compound & functional & remark & result \\
\hline
AlGaSb$_{2}$(001) contacted by PtSi & r2SCAN with HSE06 band edges & this method failed a lab check: a barrier's change between two contacts on one III–V crystal; this method failed a lab check: a barrier's change between two nitrides or other such compounds on Si or Ge & electron barrier 0.50 eV; hole barrier 0.35 eV \\
2H-AgAlO$_{2}$(10-10) on rhombohedral RbDyS$_{2}$(10-14) & r2SCAN+rVV10 & - & work of separation 0.82 J/m²; shortest distance across 2.27 Å; interface dipole 0.69 eV \\
bilayer of Sb$_{2}$Te$_{2}$Se & r2SCAN+rVV10 & this method failed a lab check: work of separation & work of separation 0.314 J/m² \\
vertical WTeSe/MoTe$_{2}$ heterostructure of monolayers & r2SCAN+rVV10 with HSE06 band edges & - & electron barrier from the lower sheet into the upper -0.153 eV \\
cubic SrHg(110) on cubic In$_{2}$O$_{3}$(110) & r2SCAN+rVV10 & - & shortest distance across 2.27 Å; interface dipole -1.34 eV \\
Fm-3m ScAs(100) on C2/c CaGa4O7(110) & r2SCAN+rVV10 with HSE06 band edges & this method failed a lab check: a barrier's change between two metals on one substrate & electron barrier 0.52 eV; hole barrier 3.97 eV \\
amorphous Ge0.8Mg0.2O1.8 on 4H-SiC & r²SCAN & a learned potential made the glass & insulator density 3.689 g/cm³; insulator's optical permittivity 2.677 \\
Rh(001)/FeB-type TiSi(210) & r2SCAN+rVV10 & this method failed its lab check & work of separation 5.06 J/m²; work of adhesion (at most twice the metal's surface energy) 5.06 J/m²; contact angle 50 degrees \\